First-principles data

At the band alignment (HSE06, as a correction to r2SCAN+rVV10) level, an orthorhombic Ag2SiO3(011) slab in P212121 (against: water) (remark: about 0.8 eV less on a face of like energy) shows a VBM offset below the O₂/H₂O redox level at pH 7 (HSE06) of 0.73 eV.